Task: estimate the r²SCAN+rVV10 result for rhombohedral bismuth(III) chloride (R3m).
Answer: theoretical density 4.64 g cm⁻³, energy relative to competing phases 65 meV/atom and energy of cohesion 2.79 eV/atom
Experiment gives BiCl3 (phase not stated) a density of 4.75 g/cm³ (298 K) and a cohesive energy of 2.47 eV per atom (heats of formation).

Q: What does r²SCAN+rVV10 give for (C4H6O4)(CH4ON2) (C2/c)?
A: The theoretical density is 1.60 g cm⁻³, the energy relative to competing phases is 90 meV/atom and the energy of cohesion is 4.58 eV/atom.

Task: estimate the r²SCAN+rVV10 result for cubic perovskite cesium strontium chloride.
Answer: theoretical density 3.05 g cm⁻³, energy relative to competing phases 36 meV/atom and energy of cohesion 4.01 eV/atom

Task: estimate the r2SCAN result for orthorhombic Cu$_{3}$VSe$_{2}$S$_{2}$ (Cmm2).
Answer: theoretical density 4.68 g cm⁻³, energy relative to competing phases -1 meV/atom and energy of cohesion 4.06 eV/atom

Q: What does r2SCAN give for monoclinic NaScSi$_{2}$O$_{6}$ (C2/c)?
A: The theoretical density is 3.21 g cm⁻³, the energy relative to competing phases is -32 meV/atom and the energy of cohesion is 6.31 eV/atom.

Task: estimate the r²SCAN+rVV10 result for hexagonal BaAlO(BO$_{3}$) (P$\bar{6}$).
Answer: theoretical density 4.60 g cm⁻³, energy relative to competing phases 86 meV/atom and energy of cohesion 6.46 eV/atom

Q: What does r2SCAN give for monoclinic Li$_{4}$Sr$_{3}$Si$_{2}$N$_{6}$ (C2/m)?
A: The theoretical density is 3.91 g cm⁻³, the energy relative to competing phases is -17 meV/atom and the energy of cohesion is 4.39 eV/atom.

Q: What does r2SCAN give for orthorhombic TiTa$_{2}$B$_{4}$ (Immm)?
A: The theoretical density is 10.65 g cm⁻³, the energy relative to competing phases is 15 meV/atom, the energy of cohesion is 7.45 eV/atom and the density of states at the Fermi level is 0.18 per eV per atom.

Task: estimate the r2SCAN result for orthorhombic Ba$_{2}$SrIr (Immm).
Answer: theoretical density 4.91 g cm⁻³, energy relative to competing phases 17 meV/atom, energy of cohesion 3.46 eV/atom and density of states at the Fermi level 0.65 per eV per atom

Q: What does r²SCAN+U give for bridgmanite (MgSiO3) (Pnma)?
A: The theoretical density is 4.10 g cm⁻³ and the energy relative to competing phases is 201 meV/atom.
Experimentally, it has a density of 4107 kg/m³, or 4.107 g/cm³ (perovskite, 290 K, high-pressure phase, value at zero pressure).

Q: What does r2SCAN give for cubic IrIn$_{2}$ (Fm$\bar{3}$m)?
A: The theoretical density is 10.93 g cm⁻³, the energy relative to competing phases is -17 meV/atom, the energy of cohesion is 4.26 eV/atom and the density of states at the Fermi level is 0.49 per eV per atom.

Task: estimate the r2SCAN result for triclinic Hf$_{3}$SnO$_{8}$ (P1).
Answer: theoretical density 9.29 g cm⁻³, energy relative to competing phases 34 meV/atom and energy of cohesion 7.04 eV/atom